Computed values

Q: What does r2SCAN with HSE06's shift give for amorphous Si88K12 oxide (remark: a learned potential made the glass)?
A: The computed band gap energy by the Tauc method is 7.20 eV and the n at 633 nm is 1.467.

Q: What does a learned potential give for melt-quenched amorphous As0.4Te0.12Se0.48?
A: The density ρ is 4.475 g/cm3, the atomic number density is 32.40 atoms/nm³ and the average CN is 2.413.

Task: estimate the r2SCAN+rVV10 result for amorphous Ge40S50Te10 (remark: a learned potential made the glass).
Answer: density ρ 3.558 g/cm3, Young's modulus 24.2 GPa, mean coordination number (MCN) 2.76, average bond length 2.345 Å and energy of formation from the elements -0.188 eV atom⁻¹

Task: estimate the r2SCAN with HSE06's shift result for melt-quenched amorphous Ge0.13Te0.25Se0.62 (remark: a learned potential made the glass; this method failed a lab check: Tauc gap, between like materials).
Answer: computed band gap energy by the Tauc method 1.15 eV

Task: estimate the r2SCAN with HSE06's shift result for melt-quenched amorphous Ge0.33Si0.17Te0.5 (remark: a learned potential made the glass).
Answer: n at 1550 nm 4.040

Task: estimate the r2SCAN meta-GGA result for melt-quenched amorphous HfAlOxNy (Hf:Al = 80:20, O:N = 50:50) (remark: a learned potential made the glass).
Answer: static dielectric constant ε_0 21.6

Task: estimate the r2SCAN+rVV10 result for amorphous Bi50Ti50 oxide (remark: a learned potential made the glass).
Answer: density ρ 6.709 g/cm3, Young's modulus 75.3 GPa, average cation CN 5.68, average bond length 2.144 Å and energy of formation from the elements -2.42 eV atom⁻¹

Task: estimate the r2SCAN with HSE06's shift result for melt-quenched amorphous Si0.18Sb0.5Te0.32 (remark: a learned potential made the glass).
Answer: n at 1550 nm 5.098